Calculated properties

Compound & Symmetry & Functional & Volume [Å³/atom] \\
\hline
NaBiSe2 & R-3m & DFT (PBEsol) & 26.4 \\